Calculated properties

Task: estimate the r²SCAN result for Mo2Nb6Ta (space group No. 12).
Answer: width of the hyperbolic region 0.00 eV and avg. Im ε_inter for λ from 800 to 2500 nm 43